Simulation summary

hexagonal Ru₃Rh [P-6m2] by r2SCAN -> compression modulus 322 GPa